compound & symmetry & system & method & remark & result \\
\hline
amorphous ternary oxide containing indium and gallium in a mole ratio of 1 to 1 & - & 12 O atoms (those within 4 Å of the defect) at interstitial H (charge -1; as H on metal; nearest metals In at 1.7 Å, Ga at 2.7 Å, In at 2.8 Å, Ga at 2.8 Å and Ga at 3.4 Å) & r2SCAN meta-GGA & not checked against measurements; a learned potential made the glass; usually not the lowest form at this charge; without the cell's charged background, about 0.2 eV higher per unit of positive charge & average O 1s XPS binding-energy shift (initial-state approximation, referenced to the same atoms without the defect) 0.02 eV \\
wurtzite AlN & P63mc & Sr on Al's site, charge 0, spin 1/2, about Cs symmetry, nucleus: Al with 4 N at 1.87 to 1.90 Å, 3.2 Å from the atom with the most spin, mean of 2 alike & PBEsol on HSE06 geometries & - & ²⁷Al quadrupolar coupling constant 2.36 MHz; integrated spin magnetization in the atom's Voronoi volume 0.000 electrons \\
Nb(110) surface carrying 13.0 adsorbed bromine atoms per nm², with no termination before adsorption & - & removal of one surface atom as NbBr3(g), 0.92 nm² cell & RPBE//r2SCAN+rVV10 & not checked against measurements; a rebuilt layer, which a real surface needn't reach; an upper bound & removal energy of the most easily removed site found, with surface species providing any ligands 0.05 eV \\
the reaction Ni(CH2CHCH2)(Cp)* → Ni(Cp)* + CH2CHCH2* on Ni/Si-terminated NiSi(010) (axes b < a < c) & - & - & harmonic transition-state theory on r2SCAN+rVV10//rev-vdW-DF2 & the same calculation in rev-vdW-DF2 missed its lab check on barriers & log10(kf/s⁻¹) at 200 °C 12.2; log10(kf/s⁻¹) at 300 °C 12.3; log10(kf/s⁻¹) at 400 °C 12.3; log10 of the reverse rate constant in s⁻¹ at 300 °C, per site at unit coverages -2.6; log10 of the reactive uptake coefficient per gas-surface collision at T = 300 °C 0.0 \\